With r²SCAN with HSE06's shift, we obtain for amorphous Sb40Ge20As9Te31 (remark: a learned potential made the glass; this method failed a lab check: Tauc gap, between like materials) a calculated Tauc-plot optical bandgap of 0.274 eV.
With r²SCAN+rVV10, we obtain for amorphous TaHfOx (Ta:Hf = 73:27) (remark: a learned potential made the glass) a material density of 8.050 g/cm3, a Young modulus of 108 GPa, an average number of nearest neighbors per cation of 5.91, a mean bond length of 2.006 Å and an E_form of -3.19 eV atom⁻¹.